## TiTa2SiC4 (P3m1)
HSE06 results
average volume per atom: 12.8 Å^3/atom

## S2As2O9 (P21/c)
LDA results
hole effective mass m_h* harmonically averaged over directions: 2.520 mₑ

## ordered LaP0.2Sb0.8 (I4/mmm), +3.6% isotropic strain within the (001) plane
HSE06 results
calculated band-gap energy: 0.00 eV

## IrCr5 (P4/mmm), under an applied pressure of 4 GPa
SCAN+rVV10 results
remark: doubtful
average volume per atom: 12.3 Å^3/atom